1. SrPd$_{2}$PtAs (P4/nmm, tetragonal): r2SCAN meta-GGA number of 4d electrons per palladium atom in filled states 9.3, band center ε_4d − E$_{F}$ of occupied Pd states -2.89 eV, number of 5d electrons per platinum atom in filled states 9.2, band center ε_5d − E$_{F}$ of occupied Pt states -2.92 eV, number of 4s electrons per arsenic atom in filled states 1.6, band center ε_4s − E$_{F}$ of occupied As states -12.05 eV
2. CsTm(SeO$_{3}$)Cl$_{2}$ (P2$_{1}$/c, monoclinic): r2SCAN meta-GGA number of 3p electrons per chlorine atom in filled states 5.6, band center ε_3p − E$_{VBM}$ of occupied Cl states -0.61 eV, number of 2p electrons per oxygen atom in filled states 4.9, band center ε_2p − E$_{VBM}$ of occupied O states -2.39 eV
3. Fr$_{3}$ZnH$_{5}$ (I4/mcm, tetragonal): r2SCAN meta-GGA number of 3d electrons per zinc atom in filled states 10, band center ε_3d − E$_{VBM}$ of occupied Zn states -5.93 eV, number of 1s electrons per hydrogen atom in filled states 1.6, band center ε_1s − E$_{VBM}$ of occupied H states -2.00 eV
4. La$_{6}$Cu$_{2}$Ag (Immm, orthorhombic): r2SCAN meta-GGA number of 5d electrons per lanthanum atom in filled states 2.3, band center ε_5d − E$_{F}$ of occupied La states -1.28 eV, number of 4f electrons per lanthanum atom in filled states 0.1, band center ε_4f − E$_{F}$ of occupied La states -1.14 eV, number of 3d electrons per copper atom in filled states 9.6, band center ε_3d − E$_{F}$ of occupied Cu states -3.36 eV
5. PbMo6S8 (R-3): r2SCAN meta-GGA number of 6s electrons per lead atom in filled states 1.9, band center ε_6s − E$_{F}$ of occupied Pb states -7.84 eV, number of 6p electrons per lead atom in filled states 1.4, number of 4d electrons per molybdenum atom in filled states 5.1, band center ε_4d − E$_{F}$ of occupied Mo states -2.63 eV, number of 3p electrons per sulfur atom in filled states 4.5
6. Cs3RbTl2F6 (C2/m): r2SCAN meta-GGA number of 6p electrons per thallium atom in filled states 0.5, band center ε_6p − E$_{VBM}$ of occupied Tl states -2.46 eV, number of 2p electrons per fluorine atom in filled states 5.8, band center ε_2p − E$_{VBM}$ of occupied F states -1.67 eV
7. Ca$_{2}$NiRh$_{3}$Ga$_{4}$ (P-4m2, tetragonal): r2SCAN meta-GGA number of 4p electrons per gallium atom in filled states 2.3, band center ε_4p − E$_{F}$ of occupied Ga states -3.04 eV
8. La$_{4}$Zn$_{3}$Ge (P4/mmm, tetragonal): r2SCAN meta-GGA number of 5d electrons per lanthanum atom in filled states 2.5, band center ε_5d − E$_{F}$ of occupied La states -1.69 eV, number of 4f electrons per lanthanum atom in filled states 0.2, band center ε_4f − E$_{F}$ of occupied La states -0.99 eV, number of 3d electrons per zinc atom in filled states 9.9, band center ε_3d − E$_{F}$ of occupied Zn states -7.18 eV
9. Nb$_{4}$SnC$_{2}$Sb (P-6m2, hexagonal): r2SCAN meta-GGA number of 2p electrons per carbon atom in filled states 3.2, band center ε_2p − E$_{F}$ of occupied C states -4.71 eV, number of 5s electrons per antimony atom in filled states 1.5, band center ε_5s − E$_{F}$ of occupied Sb states -10.35 eV, number of 5p electrons per antimony atom in filled states 3.4, band center ε_5p − E$_{F}$ of occupied Sb states -4.09 eV
10. Sc$_{2}$RhPdAl$_{4}$ (Amm2, orthorhombic): r2SCAN meta-GGA number of 3p electrons per aluminum atom in filled states 2.3, band center ε_3p − E$_{F}$ of occupied Al states -3.00 eV
11. Ba3PdAg3 (C2/m): r2SCAN meta-GGA number of 5p electrons per barium atom in filled states 6.0, band center ε_5p − E$_{F}$ of occupied Ba states -14.24 eV, number of 4d electrons per palladium atom in filled states 9.7, band center ε_4d − E$_{F}$ of occupied Pd states -2.37 eV, number of 4d electrons per silver atom in filled states 9.9, band center ε_4d − E$_{F}$ of occupied Ag states -4.91 eV
12. Y$_{4}$Ru$_{3}$Cu (P4/mmm, tetragonal): r2SCAN meta-GGA number of 4d electrons per yttrium atom in filled states 2.1, band center ε_4d − E$_{F}$ of occupied Y states -1.89 eV, number of 4d electrons per ruthenium atom in filled states 7.5, band center ε_4d − E$_{F}$ of occupied Ru states -1.52 eV, number of 3d electrons per copper atom in filled states 9.7, band center ε_3d − E$_{F}$ of occupied Cu states -3.08 eV
13. Sc$_{3}$P$_{2}$Se (P-3m1, trigonal): r2SCAN meta-GGA number of 3d electrons per scandium atom in filled states 1.8, band center ε_3d − E$_{F}$ of occupied Sc states -3.31 eV, number of 3p electrons per phosphorus atom in filled states 4.1, band center ε_3p − E$_{F}$ of occupied P states -3.37 eV, number of 4p electrons per selenium atom in filled states 4.8, band center ε_4p − E$_{F}$ of occupied Se states -4.60 eV
14. Y$_{2}$Mg (Pnma, orthorhombic): r2SCAN meta-GGA number of 4d electrons per yttrium atom in filled states 2.3, band center ε_4d − E$_{F}$ of occupied Y states -0.93 eV
15. NpMoO$_{4}$(OH)$_{2}$ (P-1, triclinic): r2SCAN+U number of 2p electrons per oxygen atom in filled states 4.7, band center ε_2p − E$_{VBM}$ of occupied O states -3.30 eV, number of 1s electrons per hydrogen atom in filled states 0.3, band center ε_1s − E$_{VBM}$ of occupied H states -6.61 eV
16. V4RuRh3 (Pmc21): r2SCAN meta-GGA number of 3d electrons per vanadium atom in filled states 3.8, band center ε_3d − E$_{F}$ of occupied V states -2.38 eV, number of 4d electrons per ruthenium atom in filled states 7.3, band center ε_4d − E$_{F}$ of occupied Ru states -3.05 eV, number of 4d electrons per rhodium atom in filled states 8.2, band center ε_4d − E$_{F}$ of occupied Rh states -3.51 eV
17. MnCoZn (P3m1, trigonal): r2SCAN meta-GGA number of 3d electrons per manganese atom in filled states 5.8, band center ε_3d − E$_{F}$ of occupied Mn states -2.51 eV, number of 3d electrons per cobalt atom in filled states 7.9, band center ε_3d − E$_{F}$ of occupied Co states -2.26 eV, number of 3d electrons per zinc atom in filled states 10, band center ε_3d − E$_{F}$ of occupied Zn states -7.45 eV
18. Cs$_{3}$Cu$_{2}$MnCl$_{8}$ (P2$_{1}$/m, monoclinic): r2SCAN+U+rVV10 number of 5p electrons per cesium atom in filled states 6.0, band center ε_5p − E$_{F}$ of occupied Cs states -7.54 eV, number of 3d electrons per copper atom in filled states 9.6, band center ε_3d − E$_{F}$ of occupied Cu states -1.54 eV, number of 3d electrons per manganese atom in filled states 5.2, band center ε_3d − E$_{F}$ of occupied Mn states -3.98 eV
19. MgIn$_{2}$SnBr$_{6}$ (R3, rhombohedral): r2SCAN+rVV10 number of 4p electrons per bromine atom in filled states 5.5, band center ε_4p − E$_{VBM}$ of occupied Br states -2.24 eV
20. Y$_{2}$MnPt$_{3}$Ga$_{4}$ (P-4m2, tetragonal): r2SCAN meta-GGA number of 4d electrons per yttrium atom in filled states 1.9, band center ε_4d − E$_{F}$ of occupied Y states -2.62 eV, number of 3d electrons per manganese atom in filled states 5.5, band center ε_3d − E$_{F}$ of occupied Mn states -3.11 eV, number of 5d electrons per platinum atom in filled states 9.0, band center ε_5d − E$_{F}$ of occupied Pt states -3.80 eV
21. CaMg$_{9}$Ag$_{2}$ (I4$_{1}$/amd, tetragonal): r2SCAN meta-GGA number of 4d electrons per silver atom in filled states 9.9, band center ε_4d − E$_{F}$ of occupied Ag states -5.29 eV
22. CuMnTeO$_{6}$ (Pc, monoclinic): r2SCAN+U number of 3d electrons per copper atom in filled states 9.1, band center ε_3d − E$_{VBM}$ of occupied Cu states -3.90 eV, number of 3d electrons per manganese atom in filled states 4.8, band center ε_3d − E$_{VBM}$ of occupied Mn states -4.75 eV, number of 5s electrons per tellurium atom in filled states 0.7, band center ε_5s − E$_{VBM}$ of occupied Te states -10.74 eV
23. Zr$_{2}$BiAs (R-3m, rhombohedral): r2SCAN meta-GGA number of 4s electrons per arsenic atom in filled states 1.5, band center ε_4s − E$_{F}$ of occupied As states -11.96 eV, number of 4p electrons per arsenic atom in filled states 3.7, band center ε_4p − E$_{F}$ of occupied As states -4.11 eV
24. LaPd$_{4}$Ge (Cmmm, orthorhombic): r2SCAN meta-GGA number of 4s electrons per germanium atom in filled states 1.4, band center ε_4s − E$_{F}$ of occupied Ge states -9.54 eV, number of 4p electrons per germanium atom in filled states 2.9, band center ε_4p − E$_{F}$ of occupied Ge states -3.71 eV